First-principles data

amorphous In-Ga-O with In:Ga = 2:1, In atom (bonded to 6 O; 2.46 Å from the defect) at an O vacancy holding two H (charge +2; as one H on metal and a hydroxyl; the missing O was bonded to 1 In and 2 Ga; nearest metals Ga at 2.0 Å, Ga at 2.1 Å, In at 2.4 Å, In at 3.0 Å and Ga at 3.7 Å) / HSE06 on r2SCAN geometries (remark: such values missed their lab check, which had only other elements; a learned potential made the glass) / quadrupole coupling C_Q of ¹¹⁵In: -234 MHz
Si-Si bond oxidation of Si(OH)3-Si(SiH3)(GeH3)2 (SiGe cluster model) by peracetic acid in aqueous solution, microsolvated by 3 additional H2O, c(etchant) = 1 mol/L, oxidation in multiple steps / ωB97M-V/SMD//B3LYP-D4 (remark: this method missed its lab check) / gas-phase electronic part of the Gibbs energy barrier at 25 °C: 3.8 kJ/mol / continuum solvation part of the Gibbs energy barrier at 25 °C: 1.5 kJ/mol / zero-point part of the Gibbs energy barrier at 25 °C: 3.2 kJ/mol / thermal enthalpy part of the Gibbs energy barrier at 25 °C: -3.6 kJ/mol / entropic (-TΔS) part of the Gibbs energy barrier at 25 °C: 65.7 kJ/mol
shorted metal-ferroelectric-metal structure of Pca2_1 Hf0.5Zr0.5O2(001) with Ti-terminated TiN(111) as top and bottom electrodes, 8 cation layers, ordered alloy, rock-salt TiN pseudomorphic to the film, abrupt, single domain, P = 0 for cubic fluorite, electrode metal of the first plane at the top interface substituted by Pt, P pointing away from the top interface / r2SCAN+rVV10 (remark: not checked against measurements; the film became distorted at an interface) / mean out-of-plane polar cation-anion offset in the bulk: 0.29 Å
cubic yttrium sesquioxide (space group Ia-3), complex of a N dopant on an O site and a Ca dopant on an Y site, energetically preferred configuration in each charge state / DD-r2SCAN (remark: the supercell may bias an open shell's anisotropy; not checked against measurements) / slope of the formation energy with tensile biaxial strain in the (001) plane (charge +2, Fermi level at the valence band top, minimum over orientations): -123 meV/% / slope of the formation energy with tensile biaxial strain in the (001) plane (charge +2, Fermi level at the valence band top, maximum over orientations): -9 meV/% / slope of the formation energy with tensile strain under uniaxial stress along [110] (charge +2, Fermi level at the valence band top, minimum over orientations): -50 meV/% / slope of the formation energy with tensile strain under uniaxial stress along [110] (charge +2, Fermi level at the valence band top, maximum over orientations): 34 meV/%
hydroxylated α-Al2O3(0001) (15.3 bridging OH/nm²), C atom (in C2H6AlO; bonded to 3 H and O) of the adsorbed product of the step O-AlMe2* + H2O2 → O-AlMe(OMe)* + H2O (earlier: AlMe3 monomer binds at O-H and loses Me as CH4), 0.73 nm⁻² coverage / PBEsol ΔSCF on r2SCAN+rVV10 geometries (remark: not checked against measurements; the product may have lower forms) / core-level C 1s binding-energy shift (relative to C bonded to 3 H and Al in gaseous AlMe3): 0.88 eV
the reaction N2H4* → NH2NH* + H* on Mo(321) precovered with 6.3 Br per nm², 1.11 nm² cell / r2SCAN+rVV10//rev-vdW-DF2 (remark: the same calculation in rev-vdW-DF2 missed its lab check on clean surfaces' barriers; the barrier may be too high, as the path starts above the reactants' lowest state) / activation barrier from the adsorbed reactant: 0.70 eV / reverse activation barrier from the separately adsorbed products: 1.63 eV / energy of the transition state less that on the clean surface, both relative to the gas: 0.42 eV
Ga2O3 in the amorphous state, O atom (bonded to 3 Ga; 3.63 Å from the defect) at an O vacancy (charge 0; the missing O was bonded to 3 Ga; nearest metals Ga at 1.4 Å, Ga at 1.6 Å, Ga at 2.3 Å, Ga at 3.1 Å and Ga at 3.6 Å) / r2SCAN (remark: not checked against measurements; a learned potential made the glass; with the core hole its sign may differ) / initial-state O 1s binding-energy shift (relative to its element's mean in the defect-free film): -0.30 eV / initial-state O 1s binding-energy shift (relative to the same atom without the defect): 0.07 eV
zinc-blende cadmium(II) telluride (space group F-43m), complex of a Cd-site vacancy and a F dopant on a Te site, energetically preferred configuration in each charge state / HSE06 (remark: not checked against measurements) / lowest principal value of the elastic dipole (positive if it expands the crystal) (charge -1, Fermi level at the valence band top): -9.6 eV / middle principal value of the elastic dipole (positive if it expands the crystal) (charge -1, Fermi level at the valence band top): -5.4 eV / highest principal value of the elastic dipole (positive if it expands the crystal) (charge -1, Fermi level at the valence band top): -5.0 eV
zinc-blende indium monophosphide, In-on-P antisite defect, charge -2, atom: P with 4 In at 2.52 to 2.59 Å, 4.3 Å from the defect / r2SCAN ΔSCF (remark: such values missed their lab check, which had only other elements; one k-point can split like atoms by about 0.3 eV) / core-level P 2p binding-energy shift (relative to the perfect crystal): -0.57 eV / initial-state part of the P 2p shift (relative to the perfect crystal): -0.55 eV / final-state (screening) part of the P 2p shift (relative to the perfect crystal): -0.02 eV
gas-phase dissociative electron attachment e⁻ + ScEt2(NH2) → ScEt2⁻ + NH2 / CCSD(T)//ωB97X-D3(BJ) (remark: not checked against measurements; spin-contaminated) / thermochemical threshold energy at 0 K: 3.63 eV
Ta3N5 (tritantalum pentanitride) (space group Cmcm), Cd dopant on a Ta site, 8f Wyckoff site, 6 N neighbours, mean distance 2.09 Å / HSE06 / zero phonon line (hole capture at charge 0): 1.16 eV / relaxation energy (hole capture at charge 0): 0.87 eV / mean phonon energy (hole capture at charge 0): 96 meV / classical barrier to nonradiative capture (hole capture at charge 0): 0.02 eV
α-cristobalite SiO2(101) surface with 4.9 single silanol groups per nm², band of the Si-O stretch of O bonded to Hf and Si (mixed with the Hf-O stretch of O bonded to Hf and Si; one mode per cell) at the reacting site before the step O-HfCl3* + H2Se → O-HfCl2(SeH)* + HCl (earlier: HfCl4 binds at O-H and loses Cl as HCl), 1.6 nm² supercell / r2SCAN+rVV10 (remark: such values missed their lab check in r2SCAN+rVV10) / harmonic wavenumber: 1029 cm-1 / harmonic wavenumber with D in place of H: 1031 cm-1